Computed values

Calculations on cobalt (Co) in No. 191 with GGA-PBEsol yield a net moment of 1.61 μB/atom. Measurements on Co (P63/mmc) find a saturation moment per atom of 1.716 μB. With GGA-PBEsol, we obtain for the (001) Mn$_3$P surface in No. 63 (t$_{film}$ = 8.6 Å) (remark: not the ground state; doubtful) a net moment of 0.93 μB/atom. Calculations on ScHfRhCo in F-43m with GGA-PBEsol yield a net moment of 0.13 μB/atom. Calculations on ScFe$_2$GeC in No. 63 with PBEsol+SOC yield a net moment of 0.29 μB/atom. Calculations on a film with its surfaces parallel to the (010) planes of Ca$_2$VO$_4$ (film thickness ~14 Å, plane indexed on the ordered lattice, Pb replacing the outermost Ca atoms) with r2SCAN meta-GGA yield a net moment of 0.14 μB/atom. Calculations on RbErO$_2$ in No. 166 with MS1 yield a net moment of 0.75 μB/atom. Calculations on NbCr$_3$C$_4$ in No. 221 with r2SCAN meta-GGA yield a net moment of 0.82 μB/atom. With r2SCAN meta-GGA, we obtain for a film with its surfaces parallel to the (0001) planes of V$_3$Ru$_2$Fe$_2$ (thickness: approx. 12 Å, indexing: ordered cell) (remark: doubtful) a net moment of 0.45 μB/atom.